Formula & Space group & Case & Theory & Remark & Result & experiment \\
\hline
reaction Ru(cymene)(chd)* → Ru(cyclo[C(CH(CH3)2)CHCHC(CH2)CHCH])(chd)* + H* on Ru(0001) precovered with 10.1 H per nm² & - & 1.59 nm² cell, chd: 1,3-cyclohexadiene, cymene: p-cymene & harmonic transition-state theory on r2SCAN+rVV10//rev-vdW-DF2 & the same calculation in rev-vdW-DF2 missed its lab check on clean surfaces' barriers; the search may have missed a lower arrangement of the layer; may be too fast, as any rise to the separated fragments isn't counted & 200 °C forward rate constant, log10(k/s⁻¹) 10.0; 300 °C forward rate constant, log10(k/s⁻¹) 10.5; 400 °C forward rate constant, log10(k/s⁻¹) 10.9 & - \\
glassy InGaZnO₄ & - & O atom (neighbours Ga at 1.91 Å (which has 4 O), Ga at 1.96 Å (5 O), Ga at 1.97 Å (3 O), In at 2.47 Å (6 O); 3.25 Å from the defect) at an O vacancy (charge 0; the missing O was bonded to 1 Ga and 3 Zn; nearest metals Ga at 1.5 Å, Zn at 1.5 Å, Zn at 2.6 Å, Zn at 2.7 Å and Ga at 3.6 Å) & LAK ΔSCF on r2SCAN geometries & not checked against measurements; a learned potential made the glass & XPS chemical shift ΔEb of the O 1s level relative to its mean in the defect-free film 0.12 eV & - \\
BaF2 & Fm-3m & cleavage on the (111) plane, fluorite-type structure, cut between atomic planes 1.79 Å apart, with F outermost on both sides & r2SCAN+rVV10 on r2SCAN geometries & not checked against measurements & relaxed work of separation W_sep in the 1×1 surface cell (both surfaces combined) 0.869 J/m²; unrelaxed work of separation (both surfaces combined) 0.904 J/m²; maximum traction under rigid separation (estimated at the r2SCAN peak-traction opening) 6.84 GPa & - \\
B_In in free-standing monolayer InSe & - & - & dielectric-dependent range-separated hybrid r2SCAN & a charge is only barely stable & equilibrium charge state at midgap 0.00 e; most positive stable charge state 2 e; minimum stable defect charge q_min 0.00 e & - \\
reaction Zr(O)H₂(g) + e⁻ → Zr(O)H(g) + H⁻(g) & - & - & r2SCAN-D4//ωB97X-D3(BJ) & not checked against measurements & thermodynamic threshold (T = 0 K) 2.17 eV & - \\
gas-phase dissociative ionization e⁻ + MnCpF → MnCp⁺ + F + 2 e⁻ & - & - & r2SCAN-D4//ωB97X-D3(BJ) & not checked against measurements & thermodynamic threshold (T = 0 K) 12.26 eV & - \\
the reaction CH3N* → CH3* + N* on Si-terminated tetragonal MoSi2(112) & - & - & optB88-vdW//rev-vdW-DF2 & the same calculation in rev-vdW-DF2 missed its lab check & ETS − EIS, with the adsorbed reactant as initial state 1.99 eV & - \\
ZrCd & P4/nmm & - & RPBE & - & a-axis length 3.149 Å; c-axis lattice parameter 9.264 Å & a = 3.124, c = 8.75 Å (B11) \\